DFT results

CdInBr<sub>3</sub> in Cmcm by r2SCAN+rVV10 => ΔH<sub>f</sub> -0.9 eV atom⁻¹
Mg<sub>2</sub>Al<sub>2</sub>Si<sub>2</sub>O<sub>9</sub> in P-3c1 by DFT-r2SCAN => magnetization M 0.0 Bohr magnetons per atom
CsSmCdSe3 in Cmcm by DFT-PBE (remark: 4f moments left out) => magnetization M 0.0 Bohr magnetons per atom
Y<sub>2</sub>Mo<sub>3</sub>O<sub>12</sub> in R32 by DFT-PBE => density ρ 2.90 g/cm3, signed distance to the hull of all other phases (positive above) 21 meV atom⁻¹, cohesive energy per atom 6.39 eV atom⁻¹ [lab value: Y2Mo3O12 (tetragonal, P-421m): density 4.79 g/cm³]
Ho<sub>5</sub>O<sub>5</sub>Br<sub>3</sub>Cl<sub>2</sub> in P4/nmm by r2SCAN+rVV10 => bulk modulus K 49 GPa
CaAlBO4 in I-4 by DFT-PBE => density ρ 2.95 g/cm3, signed distance to the hull of all other phases (positive above) 174 meV atom⁻¹, cohesive energy per atom 6.17 eV atom⁻¹
stannite-type Cu<sub>2</sub>HgSnSe<sub>4</sub> by DFT-r2SCAN => calculated bandgap energy 0.0 eV [lab value: band gap 0.17 eV (stannite, 300 K, direct)]
CsMgAlCl<sub>6</sub> in F-43m by r2SCAN+rVV10 => calculated smallest direct gap 3.21 eV